DFT results

Nb2IrAl3 in P63/mmc, (10-10) surface, 4.5 Å film by MS0 (remark: doubtful) → DOS near E_F (about ±0.2 eV) 1.135 states/eV per atom
Ba3Mg2Zn in P4/mmm by r2SCAN → DOS near E_F (about ±0.2 eV) 0.826 states/eV per atom
L21 Rh2CuSn (110) surface, 8.7 Å slab by PBEsol → DOS near E_F (about ±0.2 eV) 0.769 states/eV per atom
V3Mo2Ru (110) surface in P4/mmm, 8.5 Å slab by r2SCAN+SOC → DOS near E_F (about ±0.2 eV) 0.859 states/eV per atom
Ru2CuAl3, (010) film, about 12 Å thick ({110} on the underlying cubic axes), with Ir for the outermost Ru by LDA → DOS near E_F (about ±0.2 eV) 0.360 states/eV per atom
MgCu3Ga2 (10-10) surface in P6_3/mmc, 10.8 Å slab by r2SCAN+rVV10 → DOS near E_F (about ±0.2 eV) 0.292 states/eV per atom
CrRu2 in C2/m by HSE03 → DOS near E_F (about ±0.2 eV) 0.774 states/eV per atom
Sr2InAs2 in Cmc21, (100) surface, 6.5 Å film by PBEsol → DOS near E_F (about ±0.2 eV) 0.306 states/eV per atom
Mn2Co2SiGe in P-6m2 by LDA → DOS near E_F (about ±0.2 eV) 0.858 states/eV per atom, spin polarization ratio near the Fermi energy -20.29 %, maximum site-projected spin moment 2.091 μ_B
Pd8Au3, (100) film, about 8 Å thick ({510} on the underlying cubic axes), with Ag for the outermost Pd by PBEsol → DOS near E_F (about ±0.2 eV) 1.341 states/eV per atom
V4AuCuC2 in P-6m2, (11-20) surface, 7.2 Å film by GAM → DOS near E_F (about ±0.2 eV) 0.949 states/eV per atom
Y3Co2Ni (110) surface in P4/mmm, 7.0 Å slab by HSE06 → DOS near E_F (about ±0.2 eV) 0.592 states/eV per atom, spin polarization ratio near the Fermi energy -19.48 %, maximum site-projected spin moment 1.742 μ_B
Ca2Cu2Ga, (100)-oriented film, roughly 8 Å in thickness, outermost Ca sites occupied by Cd by GAM → DOS near E_F (about ±0.2 eV) 0.579 states/eV per atom
Rh4Al in I4/m, (110) surface, 8.4 Å film by EV93 → DOS near E_F (about ±0.2 eV) 1.318 states/eV per atom
VWGeSi3 in P4mm, (110) surface, 9.0 Å film by r2SCAN → DOS near E_F (about ±0.2 eV) 0.628 states/eV per atom
SrMgZn, (001)-oriented film, ≈8-Å-thick layer, indices in the ordered crystal's lattice basis by r2SCAN → DOS near E_F (about ±0.2 eV) 0.803 states/eV per atom
CrPt3 (0001) surface in P6_3/mmc, 4.5 Å slab by r2SCAN → DOS near E_F (about ±0.2 eV) 1.509 states/eV per atom, spin polarization ratio near the Fermi energy 37.53 %, maximum site-projected spin moment 3.548 μ_B
RuRh3 (100) surface in I4/mmm, 5.7 Å slab by r2SCAN → DOS near E_F (about ±0.2 eV) 1.390 states/eV per atom
ScAuAg, (110)-oriented film, roughly 7 Å in thickness, outermost Ag sites occupied by Cd by r2SCAN → DOS near E_F (about ±0.2 eV) 0.478 states/eV per atom
V5Cu (010) surface in Cmmm, 6.0 Å slab by HSE06 → DOS near E_F (about ±0.2 eV) 1.274 states/eV per atom
Hf4SnC2Se in P-6m2, (11-20) surface, 8.4 Å film by r2SCAN+SOC → DOS near E_F (about ±0.2 eV) 0.415 states/eV per atom
Zr2IrZn (010) surface in P2_1/m, 8.6 Å slab by r2SCAN → DOS near E_F (about ±0.2 eV) 0.642 states/eV per atom
nickel selenide in R-3m, freestanding sheet, 1-layer by LDA → DOS near E_F (about ±0.2 eV) 0.734 states/eV per atom
Zr4SnPN2 in P-6m2 by HSE06 → DOS near E_F (about ±0.2 eV) 0.272 states/eV per atom
Cr2Rh3 in I4/mmm, (101) surface, 7.8 Å film by r2SCAN (remark: doubtful) → DOS near E_F (about ±0.2 eV) 1.106 states/eV per atom, spin polarization ratio near the Fermi energy 24.80 %, maximum site-projected spin moment 3.407 μ_B
TaSn (001) surface in P2_13, 10.8 Å slab by r2SCAN → DOS near E_F (about ±0.2 eV) 0.444 states/eV per atom
Sc3NiAl3Si2, (10-10)-oriented film, ≈11-Å-thick layer, indices in the ordered crystal's lattice basis by mBEEF → DOS near E_F (about ±0.2 eV) 0.305 states/eV per atom
NiAl5 (110) surface in P4/mmm, 9.9 Å slab by PBEsol → DOS near E_F (about ±0.2 eV) 0.426 states/eV per atom
Ni2ZrGe2 in P4/nmm by r2SCAN+rVV10 → DOS near E_F (about ±0.2 eV) 0.454 states/eV per atom
Mg2ZrIr3 (010) surface in Cmmm, 20.1 Å slab by r2SCAN → DOS near E_F (about ±0.2 eV) 0.399 states/eV per atom
CaPtAs (11-20) surface in P-6m2, 8.4 Å slab by LDA → DOS near E_F (about ±0.2 eV) 0.519 states/eV per atom
MgYAu2 (110) surface in P4/mmm, 9.6 Å slab by r2SCAN (remark: doubtful) → DOS near E_F (about ±0.2 eV) 0.610 states/eV per atom